DFT (r2SCAN) predicts that CuIrHf in Cmcm has a density of states at the Fermi energy including spin-orbit interaction of 0.59 per eV per atom and a cohesive energy including spin-orbit coupling of 6.11 eV per atom.
DFT (r2SCAN) predicts that Ca6PdAg in I4/mmm has a main component V$_{zz}$ of the EFG tensor at Ag of -1.22 ×10²¹ V/m² and a silver electric field gradient (EFG) asymmetry parameter of 0.00.
DFT (r2SCAN) predicts that Au$_{5}$Ca$_{2}$Si$_{2}$ in P4/mmm has an ε′(633 nm) of -6.4 and an imaginary part of the dielectric function at 633 nm of 17.
DFT (r2SCAN) gives Ga$_{3}$PtSr$_{2}$ in P6$_{3}$/mmc an interband ε$_{2}$ at 3 eV of 13 and an interband ε$_{2}$ at 5 eV of 5.9.
DFT (r2SCAN) predicts that ZnAuTi$_{4}$N$_{2}$ in P$\bar{6}$m2 has a number of electrons in occupied 2p states per N atom of 4.1 and a mean energy of the filled nitrogen 2p states measured from the Fermi level of -5.59 eV.
DFT (r2SCAN) predicts that Ga$_{4}$PdCo$_{3}$ in Pmmm has a main component V$_{zz}$ of the EFG tensor at Pd of 1.17 ×10²¹ V/m², a palladium electric field gradient (EFG) asymmetry parameter of 0.06, a Pd quadrupolar coupling constant C$_{Q}$ (absolute value) of 18.7 MHz and a position of the highest-frequency peak in the palladium NQR spectrum of 5.62 MHz.
r2SCAN+rVV10 predicts that Li4TbDy3Te8 in R-3m has a heat of formation of -1.53 eV per atom.
r2SCAN+rVV10 gives ScZnKTe$_{3}$ in Cmcm a Zn–Te nearest-neighbor distance of 2.62 Å, a Sc–Te nearest-neighbor distance of 2.95 Å and a K–Te nearest-neighbor distance of 3.53 Å.
r2SCAN+rVV10 predicts that AcY$_{2}$Rb$_{3}$Se$_{6}$ in C2/m has an E above hull of 14 meV/atom, a cohesive energy E$_{c}$ of 4.65 eV per atom, a calculated density of 4.89 g/cm3 and a ΔH$_{f}$ (incl. SOC) of -2.044 eV per atom.
DFT (r2SCAN) gives TlTaP$_{2}$O$_{8}$ in P$\bar{3}$m1 a number of electrons in occupied 6s states per Tl atom of 2.0, a centre of gravity of the occupied Tl 6s states with respect to the top of the valence band of -1.92 eV, a number of electrons in occupied 6p states per Tl atom of 0.3, a centre of gravity of the occupied Tl 6p states with respect to the top of the valence band of -2.46 eV, a number of electrons in occupied 5d states per Ta atom of 2.4 and a centre of gravity of the occupied Ta 5d states with respect to the top of the valence band of -5.15 eV.
DFT (r2SCAN) predicts that HfV2Ga4 in I4/mmm has a plasma frequency of 2.00 eV, a r.m.s. Fermi speed of 3.84 ×10⁵ m/s, a product of resistivity and mean free path of 48.4 ×10⁻¹⁶ Ω m², a minimum unscreened plasma frequency of 1.25 eV, a largest intraband plasma frequency of 2.29 eV and an electrical resistivity times electron mean free path (ρ·λ) for transport along the best axis of 37.0 ×10⁻¹⁶ Ω m².
r2SCAN+rVV10 predicts that La$_{5}$Te$_{6}$ in C2/m has a density of states at the Fermi energy including spin-orbit interaction of 0.53 per eV per atom.
DFT (r2SCAN) predicts that AgPt$_{6}$Pd$_{5}$ in Immm has a G of 56.3 GPa, an elastic modulus of 155 GPa, a transverse contraction ratio of 0.38, a calculated density of 16.4 g/cm3, a bulk modulus (K) of 213 GPa and an A^U of 1.2.
hybrid DFT (HSE06) predicts that SrNiH4 in Cmcm has a calculated energy gap of 1.27 eV.
DFT (r2SCAN) predicts that Zn$_{6}$IrCa$_{2}$ in P$\bar{3}$m1 has a second-order elastic constant C$_{11}$ of 117 GPa, a second-order elastic constant C$_{12}$ of 39.2 GPa, a second-order elastic constant C$_{13}$ of 66.4 GPa, a second-order elastic constant C$_{33}$ of 106 GPa, a second-order elastic constant C$_{44}$ of 35.6 GPa and a second-order elastic constant C$_{14}$ of 22.7 GPa.
DFT (r2SCAN) gives Ir$_{2}$Sc$_{6}$O in P2$_{1}$/c a main component V$_{zz}$ of the EFG tensor at O of -1.02 ×10²¹ V/m², an oxygen electric field gradient (EFG) asymmetry parameter of 0.95, an O quadrupolar coupling constant C$_{Q}$ (absolute value) of 0.628 MHz and a position of the highest-frequency peak in the oxygen NQR spectrum of 0.168 MHz.